* La3Al5 (space group No. 63): r2SCAN average La Bader charge 1.25 e, average Al Bader charge -0.75 e
* K2Zn3SnP4 (space group No. 8): r2SCAN average K Bader charge 0.78 e, average Zn Bader charge 0.63 e, average Sn Bader charge 0.98 e, average P Bader charge -1.10 e
* Sc5SbTe4 (space group No. 87): r2SCAN+rVV10 average Sc Bader charge 1.53 e, average Sb Bader charge -1.79 e, average Te Bader charge -1.46 e
* HfTa14Nb (space group No. 65): r2SCAN average Hf Bader charge 0.89 e, average Ta Bader charge -0.07 e, average Nb Bader charge 0.09 e
* Ba4BiAsBr2 (space group No. 10): r2SCAN+rVV10 average Ba Bader charge 1.35 e, average Bi Bader charge -1.78 e, average As Bader charge -1.89 e, average Br Bader charge -0.87 e
* CsInBr4 (space group No. 62): r2SCAN+rVV10 average Cs Bader charge 0.88 e, average In Bader charge 1.46 e, average Br Bader charge -0.58 e
* Ra2CmMoO6 (space group I4/mmm): r2SCAN+U average Ra Bader charge 1.62 e, average QTAIM charge on Cm 2.06 e, average Mo Bader charge 2.64 e, average O Bader charge -1.32 e
* Rb2BaPbSb2 (space group No. 26): r2SCAN+rVV10 average Rb Bader charge 0.71 e, average Ba Bader charge 1.28 e, average Pb Bader charge -0.02 e, average Sb Bader charge -1.34 e
* Cu2HgGeTe2Se2 (space group Fmm2): r2SCAN+rVV10 average Cu Bader charge 0.32 e, average Hg Bader charge 0.27 e, average Ge Bader charge 0.68 e, average Te Bader charge -0.23 e, average Se Bader charge -0.57 e
* Zr2GeSb (space group No. 166): r2SCAN average Zr Bader charge 1.55 e, average Ge Bader charge -1.74 e, average Sb Bader charge -1.36 e
* Tl4Ce3NpS8 (space group No. 166): r2SCAN+rVV10 average Tl Bader charge 0.59 e, average Ce Bader charge 1.86 e, average Np Bader charge 1.89 e, average S Bader charge -1.23 e
* BiCrSe2 (space group No. 11): r2SCAN+rVV10 average Bi Bader charge 0.41 e, average Cr Bader charge 1.26 e, average Se Bader charge -0.84 e
* ordered SrMg0.5Zn1.5Ge2 (space group No. 115): r2SCAN average Sr Bader charge 1.39 e, average Mg Bader charge 1.55 e, average Zn Bader charge 0.01 e, average Ge Bader charge -1.09 e
* TlAgYCl5 (space group No. 15): r2SCAN+rVV10 average Tl Bader charge 0.77 e, average Ag Bader charge 0.60 e, average Y Bader charge 2.18 e, average Cl Bader charge -0.71 e
* YPd9Zn2 (space group No. 123): r2SCAN average Y Bader charge 1.74 e, average Pd Bader charge -0.32 e, average Zn Bader charge 0.57 e
* Hf3Pd5 (space group No. 123): r2SCAN average Hf Bader charge 1.75 e, average Pd Bader charge -1.05 e